Computed values

HSE06 on r2SCAN geometries gives an O atom (bonded to 3 In and 1 Zn at 1.97 to 2.27 Å) in amorphous InGaZnO4 with a low mass density of 5.53 g cm⁻³ (defect-free, quenched sample 3) (remark: such values missed their lab check; a learned potential made the glass) a quadrupole coupling C_Q of ¹⁷O of 1.48 MHz. HSE06-D3(BJ)//r2SCAN+rVV10 with a ωB97M-V cluster correction gives the etch step (*O)SiF3 + CF2(g) → SiF3-CF2-*O (CF2 inserting into the Si-O back bond; once the site has reacted with 1 HF) on F-covered SiO2(0001) (α-quartz, 9.7 F/nm²) (1.44 nm² cell) (remark: not checked against measurements) an adsorption energy before reaction (negative if bound) of -0.19 eV and a reaction energy (from the separated reactants to the product) of -0.30 eV.